First-principles data

amorphous InGaZnO4, O atom (neighbours Ga at 1.94 Å (which has 3 O), Zn at 1.94 Å (5 O), In at 2.18 Å (6 O), In at 2.20 Å (6 O); 3.75 Å from the defect) at an O vacancy holding one H (charge -1; as H on metal; the missing O was bonded to 1 In, 2 Ga and 1 Zn; nearest metals Ga at 2.0 Å, Zn at 2.0 Å, Ga at 2.2 Å, In at 2.4 Å and Zn at 3.3 Å) by r2SCAN (remark: not checked against measurements; a learned potential made the glass; it may ionize in a larger cell; metals trap two of the electrons, and in HSE06 such forms are almost never as stable as charge +1; without the cell's charged background, about 0.2 eV higher per unit of positive charge; with the core hole its sign may differ) -> initial-state O 1s binding energy relative to the average for oxygen in the defect-free film 0.02 eV, initial-state O 1s core-level binding energy shift relative to the same atom in the defect-free structure -0.61 eV